Cu1 O1 S1 Sc1 (R-3m), (11-20) face, 5.4 Å film
functional: HSE06 hybrid DFT
ionisation energy: 4.91 eV

Ag1 B1 S2 (C2/c), (001) face, 11.6 Å film
functional: r2SCAN meta-GGA
calculated minimum direct band gap: 2.261 eV

Pb6 Se1 Te5 (Pmmm), P(Te) (site 3 of 3), 1 in 10
functional: HSE06 hybrid DFT
calculated widest DOS gap near the Fermi level EF: 0.902 eV
calculated highest occupied to lowest unoccupied eigenvalue gap: 0.000 eV

Cd3Ga (Cmcm)
functional: DFT-LDA
electronic DOS in a window of about ±0.4 eV centered on the Fermi energy: 0.343 states/eV per atom

Pd1 Sc1 Si1, film, in (11-20) orientation,, about 11 Å thick (on the ordered crystal's own axes), with Ag for the outermost Pd
functional: r2SCAN meta-GGA
WF: 4.44 eV

TaVGe (Imma)
functional: PBEsol+DMFT
largest lasting magnetic moment of any d shell in the paramagnetic regime: 0.199 Bohr magnetons
largest instantaneous d-electron local moment: 1.839 Bohr magnetons
ratio of the quasiparticle effective mass to the band mass: 1.144

K2NaLiPbO4 (Cm)
functional: DFT (PBEsol)
conduction-band effective mass: 0.40 m_e

Ag2 Ca1 Se2 (P-3m1), Cd(Ag), 1 in 12
functional: r2SCAN-L
remark: doubtful: it includes the strain energy of another functional's geometry
ΔE_sub: 0.54 eV

Y3Zn4Al7 (C2/m), Hg substituting for Zn (9-fold site), 1 in 12
functional: DFT (PBEsol)
ΔE_sub: 0.10 eV

Ge2 N4 Zr1 (R3m), In(Ge) (3-fold site), 1 in 8
functional: r2SCAN meta-GGA
calculated widest DOS gap near the Fermi level EF: 1.530 eV
calculated highest occupied to lowest unoccupied eigenvalue gap: 0.000 eV

O4 Rh1 Ta1 (P2/c), (001) face, 7.7 Å film
functional: r2SCAN meta-GGA
calculated electronic band gap: 0.38 eV

Ba1 I4 (P-1), (100) face, 23.0 Å film
functional: optB88-vdW
remark: doubtful: it includes the strain energy of another functional's geometry
surface energy per unit area: 0.28 J/m^2

Al3 Cu1 Pt4 Sr2 (P-4m2), Li(Cu), 1 in 4
functional: r2SCAN meta-GGA
electronic DOS in a window of about ±0.4 eV centered on the Fermi energy: 0.420 states/eV per atom

Nb1 Pt3 (I4/mmm), V(Nb)⁰, 36-atom cell, Pt-rich
functional: r2SCAN meta-GGA
E_f: 0.60 eV

B4 Co2 Ta1 (Immm), (001) face, 18.5 Å film
functional: r2SCAN+rVV10
surface energy per unit area: 3.14 J/m^2

Ag1 Sn1 Zn1 Zr1 (Pmmm), Zr(Zn)⁰, 32-atom cell, from the pure elements
functional: r2SCAN+rVV10
E_f: 0.24 eV

Ca1 F8 Li1 U1 (I-4), W(U), 1 in 4
functional: HSE06 hybrid DFT
calculated highest occupied to lowest unoccupied eigenvalue gap: 0.687 eV
total spin moment per cell: 4 Bohr magnetons
largest atomic spin magnetic moment: 0.870 Bohr magnetons

Cl1 Te2 Th1 Tl1 (P-1), Br(Cl), 1 in 6
functional: HSE06 hybrid DFT
calculated widest DOS gap near the Fermi level EF: 1.982 eV
calculated highest occupied to lowest unoccupied eigenvalue gap: 1.982 eV

Ag1 S4 Sc5 Se4 (Imm2)
functional: DFT-LDA
remark: doubtful: it includes the strain energy of another functional's geometry
excess enthalpy over a mechanical mixture of F-43m Sc5AgS8 and F-43m Sc5AgSe8: 2.190 meV atom⁻¹

Al1 Ga1 P2 Se4 Te4 (P1)
functional: SCAN
remark: doubtful
hole conductivity effective mass (directional harmonic mean): 0.498 m_e

α-Sr2VO4, (001) face, 12.6 Å film
functional: rev-vdW-DF2
remark: doubtful: differences from other cells or methods may come from unequal k-meshes, smearings or other settings
largest atomic spin magnetic moment: 0.652 Bohr magnetons

Co1 Zn1 Zr2 (P4/mmm), In(Zn), 1 in 8
functional: DFT (PBEsol)
ΔE_sub: 0.21 eV

Al2 C1 Ta3 (P4132), Mo(Ta), 1 in 12
functional: DFT (PBEsol)
remark: doubtful
ΔE_sub: 0.51 eV

Cl1 O2 U1, two-dimensional structure
functional: optB86b-vdW+U+SOC
magnetic moment: 0.19 μB per atom

C1 Hf4 N4 Nb1 (Cm), O(i)⁰, 30-atom cell, from the pure elements
functional: r2SCAN+rVV10
remark: doubtful: it includes the strain energy of another functional's geometry
E_f: -1.07 eV

Cu4GaP10 (R3m), Li substituting for Cu (6-fold site), 1 in 8
functional: r2SCAN meta-GGA
ΔE_sub: -0.59 eV

As1 Ga1 S2 Y4 (P2/m), Ga(S)⁰ (site 1 of 2), 32-atom cell, from the pure elements
functional: r2SCAN meta-GGA
E_f: 4.17 eV

Au1 Cu3 Pd2 Pt2 (Fmmm)
functional: EAM (force field)
Hill shear modulus: 52.38 GPa
VRH-averaged elastic modulus E: 143.6 GPa
highest Gamma-point phonon wavenumber of the calculated cell: 227.1 cm^-1
excess enthalpy over a mechanical mixture of I4/mmm Pt2AuCu5 and I4/mmm Pt2AuPd5: -3.419 meV atom⁻¹
Hill-averaged Poisson ratio: 0.371
speed of sound (longitudinal, polycrystalline): 4.138 km s⁻¹

Ge13 Sn1 (Imm2), V(Ge)⁰ (site 2 of 7), 28-atom cell, Ge-rich
functional: r2SCAN meta-GGA
E_f: 2.01 eV

Al4 Cu1 Pt1 (C2/m), (001) face, 14.1 Å film
functional: DFT (PBEsol)
surface energy per unit area: 1.91 J/m^2

MnPd2In (Fm-3m), (110) surface, 6.7 Å film
functional: HSE06 hybrid DFT
WF: 4.33 eV

Nb1 O8 Ta2 Ti1 (Pmm2)
functional: DFT (PBEsol)
ΔEf: -2.66 eV per atom